Simulation summary

Q: What does r2SCAN meta-GGA give for Ti<sub>3</sub>CN<sub>2</sub> (P-3m1) (+1.5% (0001) biaxial strain)?
A: The electronic DOS in a window of about ±0.2 eV centered on the Fermi energy is 0.387 states/eV per atom, the E(ε) − E(0) is 8.148 meV atom⁻¹ and the average of the two in-plane principal stresses (tension taken as positive) is 8.830 GPa.